Calculations on the (105) face of tetragonal Ca3YO4 (space group I4/mmm, #139) with r²SCAN yield a surface energy of 0.90 J/m2.

With r2SCAN+rVV10, we obtain for the (211) face of cubic Ta3Ir4In2Sb3 (space group P-43m, #215) (remark: may be polar) a surface energy of 2.09 J/m2.